Computed values

OFR2 gives anti-ThCr2Si2-type Er2BiO2 (I4/mmm) (at 2.5 GPa) a DOS near EF (about ±0.2 eV) of 2.017 states/eV per atom, a spin polarization near EF of -94.08 % and a maximum spin magnetic moment on a single atom of 2.718 μB.
LAK predicts that Ba2Cu2F2PSb (P4mm) has a DOS near EF (about ±0.2 eV) of 0.332 states/eV per atom.
r2SCAN predicts that FeMn3Nb4 (Pmmm) has a DOS near EF (about ±0.2 eV) of 0.526 states/eV per atom, a spin polarization near EF of 43.37 % and a maximum spin magnetic moment on a single atom of 1.665 μB.
AM05 predicts that TiCu2Ga5 (I4/mmm) has a DOS near EF (about ±0.2 eV) of 0.295 states/eV per atom.
rev-vdW-DF2 predicts that S3Se2TeZr3 (P3m1) has a DOS near EF (about ±0.2 eV) of 0.549 states/eV per atom.
PBEsol gives BiO2 (I41/amd) a DOS near EF (about ±0.2 eV) of 0.269 states/eV per atom.
HSE06 gives NiCo6Al (P4/mmm) a DOS near EF (about ±0.2 eV) of 0.239 states/eV per atom, a spin polarization near EF of 3.40 % and a maximum spin magnetic moment on a single atom of 2.094 μB.
WC predicts that Ta3Ir3Ge2Si (P-62m) (remark: doubtful: the average over energy may be far from the value at the Fermi level itself, and can even change the other way) has a DOS near EF (about ±0.2 eV) of 0.856 states/eV per atom.